r²SCAN ΔSCF run on a-InGaZnO4, O atom (of a hydroxyl; neighbours Ga at 1.96 Å (which has 4 O), Zn at 2.03 Å (4 O), Zn at 2.32 Å (4 O); H at 0.974 Å; 0.97 Å from the defect) at an O vacancy holding two H (charge +2; as one H on metal and a hydroxyl; the missing O was bonded to 1 Ga and 3 Zn; nearest metals Zn at 1.8 Å, Zn at 1.9 Å, Zn at 2.7 Å, Ga at 3.1 Å and In at 3.4 Å) (remark: a learned potential made the glass; without the cell's charged background, about 0.2 eV higher per unit of positive charge) finished: O 1s BE shift vs. mean O BE of the defect-free film = 2.00 eV
HSE06-D3(BJ)//r²SCAN+rVV10 run on amorphous HfO2 with 6.7 OH per nm², reaction O-H* + MoO2Br2 → O-MoOBr2(OH)*, 1.19 nm² cell (remark: r2SCAN+rVV10 missed its lab check on barriers; one patch of a glass that a learned potential made) finished: activation energy from the adsorbed state = 0.34 eV, transition-state energy relative to the separated reactants = -1.72 eV
r²SCAN+rVV10 run on amorphous SiO2 with an OH coverage of 4.1 nm⁻², etch step (*O)3Si(OH) + HF(g) → (*O)2SiF(OH) + *OH (HF breaking the Si-O back bond, with a neighbouring group of the surface as the proton's relay), starting geometry around one Si atom: Si-O bonds of 1.59, 1.61, 1.64 and 1.65 Å, in a cell of 1.45 nm² (remark: one patch of a glass that a learned potential made; one site of one small amorphous model; the surface is metastable, as it has a lower form) finished: net Bader charge on the reacting Si atom at the saddle point = 3.35 e, net Bader charge on the reacting F atom at the saddle point = -0.87 e
r²SCAN on r²SCAN+rVV10 geometries run on pristine Ru(0001), C atom (in C14H17Ru; bonded to H, 2 C and Ru, and to Ru of the surface; one of 2 alike) of the adsorbed product of the step Ru(EtCp)2 → C14H17Ru* + H* (Ru(EtCp)2 dissociates at a C-H bond of an ethyl's CH3), adsorbate coverage of 0.99 per nm² (remark: the product may have lower forms) finished: Bader atomic charge q(C) in the electronic ground state = -0.20 e, Bader atomic charge q(C) in the core-hole final state, hole charge counted = -1.23 e, gain in QTAIM electron population of the adsorbate due to the core hole (exaggerates the charge transfer) = 0.69, spread of initial-state C 1s binding-energy shifts over like sites (maximum minus minimum) = 0.10 eV